DFT results

- AgCuPtTa (Pmmm, orthorhombic): EAM (force field) lowest optical phonon at the zone centre (negative if imaginary) 28.96 cm⁻¹
- Si2CGe (P-4m2), -2% biaxial strain in the (001) plane: PBE lowest optical phonon at the zone centre (negative if imaginary) 137.4 cm⁻¹
- Ga5AlAs3Sb3 (R3): PET-OMat-S (machine-learned potential) lowest optical phonon at the zone centre (negative if imaginary) 46.19 cm⁻¹
- BrKO$_3$ (R3m, rhombohedral), +2.4% uniaxial deformation along [1$\bar{1}$00]: PBE lowest optical phonon at the zone centre (negative if imaginary) 65.44 cm⁻¹, mean electronic relative permittivity 2.703, long-wavelength refractive index (mean over directions) 1.644; vs observed: unstrained BrKO3 (trigonal, R3m): refractive index = 1.678 (at 589 nm, in the basal plane)
- Al$_4$BiP$_2$Sb (Pmm2, orthorhombic): PBE lowest optical phonon at the zone centre (negative if imaginary) 51.70 cm⁻¹
- NaPSn (P6$_3$mc, hexagonal): PBEsol lowest optical phonon at the zone centre (negative if imaginary) 35.66 cm⁻¹
- Co$_3$GeIrSi$_3$ (R3, rhombohedral), 5 GPa: PBE lowest optical phonon at the zone centre (negative if imaginary) 136.2 cm⁻¹
- Cl$_4$IRb$_5$ (P4/mmm, tetragonal), 1 GPa: MACE-MPA-0 (machine-learned potential) lowest optical phonon at the zone centre (negative if imaginary) -58.60 cm⁻¹
- HfSSe (P3m1, trigonal), (0001)-plane biaxial strain: +1.5%: vdW-DF lowest optical phonon at the zone centre (negative if imaginary) 90.49 cm⁻¹
- LuNi$_2$Si$_2$ (I4/mmm, tetragonal): r2SCAN lowest optical phonon at the zone centre (negative if imaginary) 135.3 cm⁻¹
- S$_3$SeZn$_4$ (P3m1, trigonal), 1.5 GPa: CHGNet 0.3.0 (machine-learned potential) lowest optical phonon at the zone centre (negative if imaginary) 40.09 cm⁻¹
- MgNiSe$_2$ (Cm, monoclinic): PET-OMat-S (machine-learned potential) lowest optical phonon at the zone centre (negative if imaginary) 39.55 cm⁻¹